Computed values

When ZrNiGe2 (P4/nmm, tetragonal) is calculated with DFT (r2SCAN), the shear elastic modulus is 81.1 GPa, the E is 202 GPa, the transverse contraction ratio is 0.25, the theoretical density is 7.58 g/cm³, the bulk modulus (K) is 132 GPa and the universal anisotropy is 0.44.
When Hf3Nb2Ga3 (P63/mcm, hexagonal) is calculated with DFT (r2SCAN), the Fermi-level DOS including spin-orbit effects is 0.37 per eV per atom.